{"formula": "melt-quenched amorphous InGaZnO4 (quench rate 270 K/ps)", "case": "O atom (bonded to 2 In and 2 Zn; 3.38 Å from the defect) at an O vacancy holding one H (charge -1; as H on metal; the missing O was bonded to 1 In, 1 Ga and 2 Zn; nearest metals Ga at 1.7 Å, Zn at 1.9 Å, In at 2.1 Å, Zn at 2.2 Å and Zn at 3.4 Å)", "xc": "r2SCAN meta-GGA", "remark": "such values missed their lab check; a learned potential made the glass; metals trap two of the electrons, and in HSE06 such forms are almost never as stable as charge +1", "C_Q(¹⁷O) [MHz]": 2.10, "EFG asymmetry parameter η": 0.47}